Calculated properties

[r2SCAN+SOC] SnKAsS5 [#55]: spin splitting ΔEVB = 0.00 meV, VB spin-splitting coefficient α = 0.00 eV Å, conduction band spin-splitting energy = 0.00 meV, CB spin-splitting coefficient α = 0.00 eV Å
[r2SCAN+SOC] strontium niobium oxide (Sr4Nb2O9) [#1]: spin splitting ΔEVB = 0.00 meV, conduction band spin-splitting energy = 0.00 meV
[r2SCAN+SOC] Cs2CdCl2F2 [I4/mmm]: spin splitting ΔEVB = 0.00 meV, VB spin-splitting coefficient α = 0.00 eV Å, conduction band spin-splitting energy = 0.00 meV, CB spin-splitting coefficient α = 0.00 eV Å
[r2SCAN+SOC] KScC2O6 [#148]: spin splitting ΔEVB = 0.00 meV, VB spin-splitting coefficient α = 0.00 eV Å, conduction band spin-splitting energy = 0.00 meV, CB spin-splitting coefficient α = 0.00 eV Å
[r2SCAN+SOC] C12H14Cl2I4N2Pb [#14]: spin splitting ΔEVB = 0.00 meV, VB spin-splitting coefficient α = 0.00 eV Å, conduction band spin-splitting energy = 0.00 meV, CB spin-splitting coefficient α = 0.00 eV Å
[r2SCAN+SOC] SrAlGeH [P3m1]: spin splitting ΔEVB = 31 meV, VB spin-splitting coefficient α = 0.84 eV Å, conduction band spin-splitting energy = 6 meV
[r2SCAN+SOC] Cs2RbYCl6 [Pmmn]: spin splitting ΔEVB = 0.00 meV, VB spin-splitting coefficient α = 0.00 eV Å, conduction band spin-splitting energy = 0.00 meV, CB spin-splitting coefficient α = 0.00 eV Å
[r2SCAN+SOC] CsSrI3 [Cmcm]: spin splitting ΔEVB = 0.00 meV, VB spin-splitting coefficient α = 0.00 eV Å, conduction band spin-splitting energy = 0.00 meV, CB spin-splitting coefficient α = 0.00 eV Å
[r2SCAN+SOC] cesium lanthanum hafnium selenide (Cs2La2HfSe6) [#12]: spin splitting ΔEVB = 0.00 meV, VB spin-splitting coefficient α = 0.00 eV Å, conduction band spin-splitting energy = 0.00 meV, CB spin-splitting coefficient α = 0.00 eV Å
[r2SCAN+SOC] Li3Mg2SbO6 [C2/m]: spin splitting ΔEVB = 0.00 meV, VB spin-splitting coefficient α = 0.00 eV Å, conduction band spin-splitting energy = 0.00 meV, CB spin-splitting coefficient α = 0.00 eV Å
[r2SCAN+SOC] Ta2O5 [C2/m]: spin splitting ΔEVB = 0.00 meV, VB spin-splitting coefficient α = 0.00 eV Å, conduction band spin-splitting energy = 0.00 meV, CB spin-splitting coefficient α = 0.00 eV Å
[r2SCAN+SOC] cesium potassium gallium oxide (CsK4GaO4) [#61]: spin splitting ΔEVB = 0.00 meV, VB spin-splitting coefficient α = 0.00 eV Å, conduction band spin-splitting energy = 0.00 meV, CB spin-splitting coefficient α = 0.00 eV Å
[r2SCAN+SOC] cesium titanium fluoride (CsTiF5) [#71]: spin splitting ΔEVB = 0.00 meV, VB spin-splitting coefficient α = 0.00 eV Å, conduction band spin-splitting energy = 0.00 meV, CB spin-splitting coefficient α = 0.00 eV Å
[r2SCAN+SOC] C8H6N6O5 [#2]: spin splitting ΔEVB = 0.00 meV, VB spin-splitting coefficient α = 0.00 eV Å, conduction band spin-splitting energy = 0.00 meV, CB spin-splitting coefficient α = 0.00 eV Å
[r2SCAN+SOC] (NH4)2S2O8 [P21/c]: spin splitting ΔEVB = 0.00 meV, VB spin-splitting coefficient α = 0.00 eV Å, conduction band spin-splitting energy = 0.00 meV, CB spin-splitting coefficient α = 0.00 eV Å
[r2SCAN+SOC] Rb2ZnCl2F2 [I4/mmm]: spin splitting ΔEVB = 0.00 meV, VB spin-splitting coefficient α = 0.00 eV Å, conduction band spin-splitting energy = 0.00 meV, CB spin-splitting coefficient α = 0.00 eV Å
[r2SCAN+SOC] strontium calcium molybdenum oxide (Sr2CaMoO6) [#12]: spin splitting ΔEVB = 0.00 meV, VB spin-splitting coefficient α = 0.00 eV Å, conduction band spin-splitting energy = 0.00 meV, CB spin-splitting coefficient α = 0.00 eV Å
[r2SCAN+SOC] La2HfO5 [Pnma]: spin splitting ΔEVB = 0.00 meV, VB spin-splitting coefficient α = 0.00 eV Å, conduction band spin-splitting energy = 0.00 meV, CB spin-splitting coefficient α = 0.00 eV Å
[r2SCAN+SOC] La4K5Si4O16F [#82]: spin splitting ΔEVB = 0.00 meV, conduction band spin-splitting energy = 14 meV, CB spin-splitting coefficient α = 0.07 eV Å
[r2SCAN+SOC] Cs2LiAlSb2 [Ibam]: spin splitting ΔEVB = 0.00 meV, VB spin-splitting coefficient α = 0.00 eV Å, conduction band spin-splitting energy = 0.00 meV, CB spin-splitting coefficient α = 0.00 eV Å
[r2SCAN+SOC] Na4ZnP6O18·6H2O [#2]: spin splitting ΔEVB = 0.00 meV, VB spin-splitting coefficient α = 0.00 eV Å, conduction band spin-splitting energy = 0.00 meV, CB spin-splitting coefficient α = 0.00 eV Å
[r2SCAN+SOC] Pa2N3F [C2/m]: spin splitting ΔEVB = 0.00 meV, VB spin-splitting coefficient α = 0.00 eV Å, conduction band spin-splitting energy = 0.00 meV, CB spin-splitting coefficient α = 0.00 eV Å
[r2SCAN+SOC] cadmium zinc telluride (CdZn2Te3) [#9]: spin splitting ΔEVB = 0.00 meV, conduction band spin-splitting energy = 0.00 meV
[r2SCAN+SOC] Na2SiAs2 [#72]: spin splitting ΔEVB = 0.00 meV, VB spin-splitting coefficient α = 0.00 eV Å, conduction band spin-splitting energy = 0.00 meV, CB spin-splitting coefficient α = 0.00 eV Å